Computed values

orthorhombic Cd3SSe3Zn (Amm2, #38), neutral Se monovacancy (VSe) (next to 3 Cd and 1 Zn), relative to the pure elements, supercell of 32 atoms; r2SCAN+D3(BJ)-ATM; ΔEf 2.91 eV
tetragonal CuPd2Sn (P4/mmm, #123), neutral Pd-on-Sn antisite (PdSn), relative to the pure elements, supercell of 32 atoms; SCAN+rVV10 (remark: doubtful: it includes the strain energy of another functional's geometry); ΔEf 0.44 eV
tetragonal Ba3Ga2 (P4/mbm, #127), neutral Ga monovacancy (VGa), 40-atom host supercell, Ba-rich regime; r²SCAN; ΔEf 0.10 eV
tetragonal Au3MnPd12 (P4/mmm, #123), neutral Pd monovacancy (VPd) (site 2 of 5), relative to the pure elements, supercell of 32 atoms; r²SCAN; ΔEf 1.02 eV
monoclinic Se3Sn2 (Cc, #9), neutral H interstitial (H_i), 30-atom host supercell, Se-rich regime; LDA (remark: doubtful: it includes the strain energy of another functional's geometry); ΔEf 0.35 eV
triclinic AsAuSi (P1, #1), neutral As monovacancy (VAs), relative to the pure elements, supercell of 36 atoms; SevenNet-l3i5 (machine-learned potential); ΔEf 1.56 eV
rhombohedral Ca2CuPt3 (R-3m, #166), neutral Ca monovacancy (VCa), relative to the pure elements, supercell of 24 atoms; HSE (remark: doubtful: it includes the strain energy of another functional's geometry); ΔEf 2.04 eV
SeSnTeZn, neutral Zn monovacancy (VZn) in a sheet, relative to the pure elements, supercell of 36 atoms; GGA-PBEsol; ΔEf 1.46 eV